With GGA-PBEsol, we obtain for HgZn7S7Te (Pm) a bulk modulus of 70 GPa.

Calculations on a sheet of ThOPo (P4/nmm) (2 layers) with DFT-LDA yield an ionization potential of 5.19 eV.

With r²SCAN, we obtain for Ga at the Cd position (site 3 of 4) in Cd4Zn4Se7Te (P3m1) (on 1 of 12 sublattice sites) a lattice constant a of 4.175 Å, a lattice constant c of 27.96 Å, a mean distance from the doped site to its 4 nearest neighbours of 2.636 Å and a change in volume per atom of -0.172 %.

With SevenNet-0 (machine-learned potential), we obtain for TiMnO4 (P2/c) (remark: not the ground state) a lowest optical phonon at the zone centre (negative if imaginary) of 109.3 cm⁻¹.

Calculations on a (110)-oriented Sc3Rh2Ag surface (P4/mmm) (t_film = 6.8 Å) with HSE yield a calculated band gap of 0.00 eV.

With r²SCAN, we obtain for BaZrN2 (I-42d) a formation energy of -1.50 eV per atom.

With vdW-DF-cx, we obtain for a (100)-oriented Pd3Ni surface (I4/mmm) (t_film = 7.6 Å) a work function of 4.98 eV.

Calculations on neutral In on the Al site in ordered In0.75Al0.25Sb (Pm) (32-atom host supercell) with r²SCAN yield a mean outward shift of the defect site's first shell of neighbours of 0.128 Å and a largest shift of a host atom of 0.130 Å.

Calculations on ordered Mg0.5Hg0.5O (C2/c) with DFT-LDA (remark: doubtful: it includes the strain energy of another functional's geometry) yield a formation energy of -1.79 eV per atom.

Calculations on Na2InGaSe4 (I-4) with GGA-PBEsol yield a volume of 28.0 Å³ per atom.

Calculations on Sc2HfSiO7 (Cm) with r2SCAN+D3(BJ)-ATM yield a formation energy of -3.57 eV per atom.

With PET-MAD-S 1.6 (machine-learned potential), we obtain for ordered Zn0.2Cd0.8S (I-4) a formation energy of -0.86 eV per atom.

With r²SCAN, we obtain for a (100)-oriented ordered MgS0.5Se0.5 surface (Pmmn) (t_film = 5.6 Å) a mean distance to the nearest neighbour of 2.557 Å, a distance between the film's outermost nuclei of 3.942 Å and a shortest distance between two atoms of 2.483 Å.

Calculations on the (010) surface of PtNiCu6 (C2/m) (3.6 Å film) with r²SCAN yield a mean distance to the nearest neighbour of 2.428 Å, a distance between the film's outermost nuclei of 1.893 Å and a shortest distance between two atoms of 2.402 Å.

Calculations on a (10-10)-oriented Nb3CN2 surface (P-62m) (t_film = 4.4 Å) with r²SCAN yield a density of states within about 0.2 eV of the Fermi level of 0.751 states/eV per atom.

With DFT-LDA, we obtain for Ir substituting for Pt in Ti2Pt2InBi (Fdd2) (1 in 8) (remark: doubtful) a net spin moment of the cell of 0.008 μB and a largest spin moment on one atom of 0.001 μB.

Calculations on a sheet of Ga2SeS (Pm) (1 layer) with rVV10 yield an electron affinity of 4.26 eV.

Calculations on the (11-20) surface of PbSn2Se2Te (P3m1) (4.3 Å film) with PET-OMat-S (machine-learned potential) yield a surface energy of 0.14 J/m².

Calculations on a neutral Mo interstitial in Zr4MoIn3 (P4/mmm) (32-site supercell, all Δμ = 0 relative to the elemental phases) with PET-OMat-S (machine-learned potential) yield a formation energy of 2.88 eV.

Calculations on a neutral Al monovacancy in SrCa2Al (P4/mmm) (32-site supercell, all Δμ = 0 relative to the elemental phases) with r²SCAN yield a formation energy of 0.60 eV.

Calculations on a neutral Mg monovacancy in MgCdZn2O4 (P2/m) (32-site supercell, all Δμ = 0 relative to the elemental phases) with r²SCAN yield a formation energy of 6.68 eV.

Calculations on a (100)-oriented Mn3Fe surface (I4/mmm) (t_film = 8.7 Å) with GGA-PBEsol (remark: doubtful) yield a mean distance to the nearest neighbour of 2.399 Å, a distance between the film's outermost nuclei of 7.180 Å and a shortest distance between two atoms of 2.353 Å.

With r2SCAN+rVV10, we obtain for Ta at the Re position in Ba2CoReO6 (Fm-3m) (on 1 of 4 sublattice sites) (remark: not the ground state) a calculated gap between filled and empty levels of 0.000 eV.

With DFT-LDA, we obtain for a (10-10)-oriented ScRuIn surface (P-62m) (t_film = 17.5 Å) a work function of 4.17 eV.